Calculated properties

Task: estimate the r²SCAN+rVV10 result for the etch step (*O)2Si(OH)2 + H2O(g) + H2O(g) → (*O)Si(OH)3 + *OH + H2O(g) (H2O breaking the Si-O back bond, with a second H2O as the proton's relay; once the site has reacted with 1 H2O) on amorphous SiO2 with 4.1 OH per nm² (at the Si that starts bonded to O at 1.62, O at 1.63, O at 1.63 and O at 1.64 Å, whose 1.63 Å bond breaks, 1.45 nm² cell) (remark: one patch of a glass that a learned potential made; one site of one small amorphous model; the surface is metastable, as it has a lower form; so low a frequency is only rough).
Answer: transition-state imaginary frequency ν‡ (lower limit) 159 cm⁻¹

Task: estimate the r²SCAN+rVV10 result for the reaction Mo(NMe2)4 → Mo(NMe2)3* + NMe2* (opening one of the surface's Si-Si bonds; Mo(NMe2)4 = tetrakis(dimethylamido)molybdenum) on H-capped silicon (100)-(2×1) surface, one H on each atom of the dimers (1.18 nm² cell) (remark: a structure isn't fully relaxed; an unconfirmed saddle).
Answer: lower bound on ν_imag of the transition state 34 cm⁻¹

Task: estimate the r²SCAN+rVV10 result for the reaction Si2H6(g) + H* → Si2H5* + H2(g) (exchange with a surface group; the molecule's Si atom gives one of its own H atoms to the leaving group, and takes the surface's) at a surface Ge atom on Ge(111):H (1.25 nm² cell).
Answer: lower bound on the magnitude of the imaginary frequency at the transition state 764 cm⁻¹

Task: estimate the r²SCAN+rVV10 result for the reaction Si2Cl6 → SiCl3* + SiCl3* (dissociative adsorption; SiCl3 = trichlorosilyl) on bare β-Si3N4(0001) (1.50 nm² cell) (remark: so low a frequency is only rough).
Answer: transition-state ν_imag (lower bound) 165 cm⁻¹

Task: estimate the r²SCAN+rVV10 result for the etch step (*Si)Ge(OH)3 + H2O(g) → *SiH + Ge(OH)4(g) (H2O breaking the last Ge-Si back bond; once the site has reacted with 2 H2O) on Si₀.₅Ge₀.₅(100)(2×1) with two H per dimer (one on each atom) (at the Ge that starts bonded to O at 1.78, O at 1.79, O at 1.80 and Si at 2.39 Å, whose 2.39 Å bond breaks, 1.22 nm² cell) (remark: one random arrangement of the alloy; the saddle covers only part of the step; so low a frequency is only rough).
Answer: transition-state imaginary frequency ν‡ (lower limit) 59 cm⁻¹